compound & system & method & remark & activation barrier (from the adsorbed state) [eV] & transition-state energy (relative to the separated reactants) [eV] & reverse barrier [eV] \\
\hline
H-covered Si(001)-2×1 with rebonded SB steps & reaction GeH2(g) + H* → GeH3* (insertion in a surface bond) at a surface Si atom that is rebonded to a step, A = 4.73 nm² per surface cell & ωB97M-V//r2SCAN+rVV10 with a CCSD(T) cluster correction & not checked against measurements & 0.35 & -0.52 & 1.58 \\